DFT results

| compound | system | theory | remark | result |
|---|---|---|---|---|
| alpha-quartz silica | Sn dopant on a Si site neighboring a Ga dopant on a Si site, in its lowest form at each charge | DFT (r2SCAN) | the pair may not be bound; not checked against measurements | transition level above valence band (0/-1) 0.88 eV; pressure coefficient of the transition level's height above the valence band (0/-1) 38 meV/GPa; pressure coefficient of the transition level's depth below the conduction band (0/-1) 55 meV/GPa |
| zircon (ZrSiO₄) | vanadium dopant on a Si site | r2SCAN with HSE06 band edges | less sure for a partly filled d or f shell; a charge may not be stable; the carriers may be the host's own; the host's gap may be too narrow; this method missed its lab check | transition level above valence band (-1/-2) 6.29 eV; transition level below conduction band (-1/-2) 0.16 eV |